Computed values

compound  space group  case  theory  remark  result
bare Mo(110) slab  -  bis(acetylacetonato)dioxomolybdenum adsorbed on a full inhibitor layer of bis(dimethylamino)dimethylsilane (bound by SiMe2(NMe2)2 → SiC6H17N2* + ½ H2; 2.0 per nm²), 1.54 nm² cell, gas at 10 Pa  transition-state theory on r2SCAN+rVV10  not checked against measurements; it binds more strongly between the inhibitors; the adsorbed precursor is ionized, so this holds only at about one per cell; with estimated vibrations  log10 of the equilibrium fractional coverage by the intact molecule, ignoring reactions (250 °C) -3.8
methylated amorphous SiO2 (a model of SiOCH), with 2.8 Si-CH3 and 1.4 OH per nm²  -  reaction OH* + Hthd → thd* + H2O (Hthd = 2,2,6,6-tetramethyl-3,5-heptanedione (enol)), 1.45 nm² cell  optB88-vdW//r2SCAN+rVV10  not checked against measurements; one patch of a glass that a learned potential made; the slab may have a lower form  reaction energy (from the separated reactants to the separated products) -0.35 eV
Al3Sc  Pm-3m  free-standing 1.02 nm thick (100) film, 5 atomic layers, both faces Al-terminated  PBEsol on rescaled r2SCAN geometries  -  density of states at the Fermi level 0.338 states/(eV atom)
wurtzite Ga0.75Sc0.25N containing 16.7 at.% boron relative to total cations  -  stress-free, one quasi-random Ga28Sc12B8N48 cell  DFT-r2SCAN  not checked against measurements  longitudinal sound speed along c at open circuit 7.51 km/s
c-indium oxide  -  Mg incorporated on the In sublattice (Mg_{In}), C2-symmetric In site, charge -1, no free-carrier scattering, 1e20 defects/cm³  HSE06 (partly with r2SCAN force constants) + T-matrix and Boltzmann transport  the same calculation in r2SCAN missed its lab check on dopants that give free carriers; the defect's scattering is probably a little low  lattice thermal conductivity at 200 K 20.3 W/(m K); lattice thermal conductivity at 400 K 8.93 W/(m K); lattice thermal conductivity at 600 K 6.04 W/(m K)
amorphous multicomponent oxide with In, Ga and Zn cations in a mole ratio of 4:2:3  -  O atom (bonded to 3 In and 1 Zn; 3.50 Å from the defect) at interstitial H (charge -1; as H on metal; nearest metals In at 1.8 Å, Zn at 2.3 Å, In at 2.8 Å, Zn at 3.0 Å and Zn at 3.1 Å)  DFT-r2SCAN  such values missed their lab check; a learned potential made the glass; usually not the lowest form at this charge; the sign means little, as η is near 1  quadrupole coupling C_Q of ¹⁷O -2.90 MHz; field-gradient asymmetry η 0.92
vacuum-separated ZrO2 (011) slab containing 3 cation planes and constructed from the nonpolar orthorhombic structure (space group Pbcn)  -  indexed on a 5.0 × 5.6 × 5.2 Å cell, bare  HSE06 on r2SCAN+rVV10 geometries  not checked against measurements  energy of the crystal that it was cut from relative to the bulk monoclinic (P21/c) phase 112.1 meV per cation
HfN  Fm-3m  Ag migration by the vacancy mechanism, on N's site, paired with a vacancy of N  RPBE on r2SCAN geometries  not checked against measurements; activation energies built on it missed their lab check  migration barrier (in all three dimensions) 2.97 eV; top of the highest hop in which the guest moves (above the lowest guest-vacancy pair) 2.85 eV
α-AlF3(01-12) with one added AlF3 unit  -  ligand transfer F* + SiCl3(CH3) → Cl* + SiFCl2(CH3), which hands Cl to the added Al atom (originally bonded to 5 F), 1.92 nm² cell  rev-vdW-DF2//r2SCAN+rVV10  not checked against measurements  adsorption energy before reaction (negative if bound) -0.64 eV; reaction energy (from the separated reactants to the separated products) -0.15 eV; reaction energy (from the separated reactants to the adsorbed products, before desorption) -1.08 eV; desorption energy of the gaseous product 0.93 eV
germanium  Fd-3m, no. 227  perfect dislocation of pure screw character, Burgers vector 1/2⟨110⟩, line along ⟨110⟩, core structure: shuffle set, in the middle of a six-membered ring, dipole array with cores 19 Å apart  DFT-r2SCAN  not checked against measurements; the cell has little or no gap, so it may not be converged  shortest Ge-Ge bond (at the core) 2.38 Å; longest Ge-Ge bond (at the core) 2.68 Å
Sr2PbGe2  Cmmm  r2SCAN structure, axes a < c < b  DFT-r2SCAN  -  product ρλ of resistivity and mean free path (constant mean free path, along a) 20.4 ×10⁻¹⁶ Ω m²; product ρλ of resistivity and mean free path (constant mean free path, along b) 29.7 ×10⁻¹⁶ Ω m²; product ρλ of resistivity and mean free path (constant mean free path, along c) 22.9 ×10⁻¹⁶ Ω m²; product ρλ of resistivity and mean free path (constant mean free path, from the conductivity's mean over directions) 23.7 ×10⁻¹⁶ Ω m²
copper  Fm-3m, no. 225  migration of the P interstitial, under 1 bar of P2, as if the solution stayed dilute and no compound formed  r2SCAN+rVV10 + harmonic transition-state theory on rescaled r2SCAN geometries and vibrations  not checked against measurements  log10 of the permeability in atoms/(m s) (100 °C) -10.1; log10 of the permeability in atoms/(m s) (400 °C) 2.5; log10 of the permeability in atoms/(m s) (800 °C) 8.4
gas-phase negative ion formation via e⁻ + GaFI2 → GaFI + I⁻  -  -  ωB97M-V//ωB97X-D3(BJ)  not checked against measurements  thermochemical threshold energy at 0 K -0.20 eV
IGZO  P2/m, no. 10  Zn–N complex (Zn_{Ga}–N_{O}), Ga and Zn ordered in rows, charge +3, C1 symmetry, local vibrational mode: the highest of 3  DFT-r2SCAN  its lab check passed, but had no case like this  harmonic wavenumber 1092 cm-1; harmonic wavenumber (¹⁵N in place of ¹⁴N at the defect's N) 1069 cm-1
diamond cubic silicon  Fd-3m, no. 227  Zn–B complex (Zn_{Si}–B_{Si}), net spin 0 μB at charge -1 and 1 μB at charge -2  r2SCAN + one-dimensional multiphonon theory with HSE06 coupling  the pair isn't bound at some charges; the carrier changes its orbital on the way; such values missed their lab check badly, and real capture can be far faster  direct multiphonon capture cross-section at 300 K (electron capture at charge -1) 1.3e-16 cm²
AlClI2 adsorbed on the Al-terminated θ-CuAl2(001) surface  -  -  RPBE//rev-vdW-DF2  the same calculation in rev-vdW-DF2 missed its lab check  adsorption energy (negative if bound) -1.29 eV; formation energy (against Al(s), HCl(g), HI(g) and H2(g)) -4.03 eV
interstitial chlorine in amorphous indium gallium zinc oxide (In:Ga:Zn = 3:2:1)  -  at a site where it rests at charge -1 as a chloride ion, with Cl bonded to Ga at 2.44 Å, In at 2.55 Å, In at 2.69 Å, Fermi level at the conduction band minimum, against ½Cl2  DD-PBE0  a learned potential made the glass; not checked against measurements; one site in one model  formation energy (charge -1) -0.60 eV
zinc-blende aluminum arsenide  F-43m, no. 216  B incorporated on the As sublattice (B_{As}), charge -2, no free-carrier scattering, 1e20 defects/cm³  HSE06 (partly with r2SCAN force constants) + T-matrix and Boltzmann transport  the same calculation in r2SCAN missed its lab check on dopants that give free carriers  mean phonon-defect scattering rate from the mass change alone (0.5 THz) 0.011 ns⁻¹; mean phonon-defect scattering rate from the mass change alone (1 THz) 0.18 ns⁻¹; mean phonon-defect scattering rate from the mass change alone (1.5 THz) 0.93 ns⁻¹; mean phonon-defect scattering rate from the mass change alone (2 THz) 3.1 ns⁻¹; mean phonon-defect scattering rate from the mass change alone (3 THz) 21 ns⁻¹; mean phonon-defect scattering rate from the mass change alone (4 THz) 64 ns⁻¹
amorphous In-Ga-Zn oxide (In:Ga:Zn = 2:1:1)  -  Zn atom (bonded to 5 O; 3.10 Å from the defect) at interstitial H (charge -1; as H on metal; nearest metals Zn at 1.7 Å, In at 1.9 Å, In at 2.6 Å, Zn at 2.7 Å and In at 3.0 Å)  DFT-r2SCAN  such values missed their lab check; a learned potential made the glass; usually not the lowest form at this charge  quadrupole coupling C_Q of ⁶⁷Zn 23.8 MHz; field-gradient asymmetry η 0.36
magnesium oxide  Fm-3m, no. 225  in tension along [100], other stresses relaxed  DFT-r2SCAN  past the first instability in r2SCAN  distance between the Mg-O neighbours that the load stretches most (at 12.5% tensile strain) 2.360 Å; distance between the Mg-O neighbours that the load stretches most (at 15% tensile strain) 2.412 Å; distance between the Mg-O neighbours that the load stretches most (at 17.5% tensile strain) 2.465 Å; distance between the Mg-O neighbours that the load stretches most (at 20% tensile strain) 2.517 Å; distance between the Mg-O neighbours that the load stretches most (at 22.5% tensile strain) 2.570 Å
cobalt monosilicide  P213, no. 198  interstitial C atom (C_{i}), most stable site, C taken from CH4 with release of H2  RPBE on rescaled r2SCAN geometries  not checked against measurements  solution energy (without zero-point energy) 5.45 eV; solution energy (with zero-point energy from r2SCAN) 4.93 eV
amorphous multicomponent oxide with In, Ga and Zn cations in a mole ratio of 2:1:3  -  O atom (bonded to 1 Ga and 3 Zn; 3.26 Å from the defect) at interstitial H (charge -1; as H on metal; nearest metals Zn at 1.6 Å, Zn at 1.7 Å, In at 2.9 Å, In at 3.1 Å and Zn at 3.3 Å)  DFT-r2SCAN  such values missed their lab check; a learned potential made the glass; usually not the lowest form at this charge  quadrupole coupling C_Q of ¹⁷O 1.58 MHz; field-gradient asymmetry η 0.69
amorphous indium gallium oxide with an atomic In:Ga ratio of 2:1  -  O atom (bonded to 2 In and 2 Ga; 3.44 Å from the defect) at an O vacancy holding one H (charge -1; as H on metal; the missing O was bonded to 2 In and 1 Ga; nearest metals In at 1.4 Å, In at 1.9 Å, Ga at 2.2 Å, In at 3.4 Å and In at 3.4 Å)  DFT-r2SCAN  not checked against measurements; a learned potential made the glass; metals trap two of the electrons, and in HSE06 such forms are almost never as stable as charge +1; without the cell's charged background, about 0.2 eV higher per unit of positive charge; with the core hole its sign may differ  initial-state O 1s binding-energy shift (relative to its element's mean in the defect-free film) 0.26 eV; initial-state O 1s binding-energy shift (relative to the same atom without the defect) -0.07 eV
the gas-phase dissociative electron attachment e⁻ + SiMe2(OSiMe3)2 → (CH3)2SiOSi(CH3)2OSi(CH3)3⁻ (rearranged) + CH3  -  parent molecule: octamethyltrisiloxane  r2SCAN-D4//ωB97X-D3(BJ)  not checked against measurements  thermochemical threshold energy at 0 K 2.72 eV
CH3CCHCCH2 adsorbed on Al-terminated RuAl(100)  -  -  rev-vdW-DF2  this method missed its lab check  formation energy (against CH4(g) and H2(g)) 5.10 eV
amorphous HfO2 slab (OH density 6.7 nm⁻²) after MoOCl4 → MoOCl3(ads) + Cl(ads)  -  H2 adsorbed, 1.19 nm² cell  r2SCAN+rVV10  one patch of a glass that a learned potential made; the precursor's own reaction is doubtful; the reference surface relaxed to a lower form  change in the cell's dipole moment on adsorption (positive if its positive end points outward) 0.01 e Å; zero-point correction to the adsorption energy 0.02 eV; harmonic entropy of adsorption (250 °C, 1 bar) -44 J/(mol K)
an isolated pair of neutral Mg and Se atoms  -  lowest electronic state found, the interaction energy over the bare nuclei's repulsion  scalar-relativistic r2SCAN  not checked against measurements  screening function (1.1 Å apart) 0.00848; screening function (1.2 Å apart) 0.00629; screening function (1.3 Å apart) 0.00462; screening function (1.4 Å apart) 0.00327; screening function (1.5 Å apart) 0.00218; screening function (1.6 Å apart) 0.00131
F2 on an isolated monolayer of MoS2  -  coverage 0.72 per nm², intact  ωB97M-V//r2SCAN+rVV10  not checked against measurements; at best metastable, as a reacted form is lower in r2SCAN+rVV10  adsorption energy (negative if bound) -0.11 eV
PH3 on hydroxylated wz-ZnO(0001) with 5.6 nm⁻² bridging OH  -  coverage 0.92 per nm², intact  r2SCAN+rVV10  the slab has an unscreened polarization field; a bond of the surface opens  shortest bond from adsorbate P to surface Zn 2.44 Å; largest change in P-H bond length on adsorption -0.014 Å
c-boron nitride  -  P incorporated on the B sublattice (P_{B}), charge +2, no free-carrier scattering, 1e20 defects/cm³  r2SCAN + T-matrix and Boltzmann transport  this method missed its lab check on dopants that give free carriers; the defect's scattering is probably a little low  lattice thermal conductivity at 300 K (with only the defect's force-constant change) 716 W/(m K)
the product complex of the gas-phase reaction Si(OCH3)3(CH2CH2CH3) + Si(NH2)4 → Si(NH2)3(NHSi(OCH3)2(CH2CH2CH3)) + CH3OH  -  singlet; second reactant: a molecular model of an amino group; surface modeled: silicon nitride  ωB97X-D3(BJ)  -  entropy at 298 K and 1 bar relative to the separated reactants -167.6 J/(mol K); total Hirshfeld charge on the first reactant's atoms -0.07 e
zinc-blende GaP  F-43m  interstitial O, charge -2  DFT-r2SCAN  -  on-site force constant of O (in any direction) 10.4 eV/Å²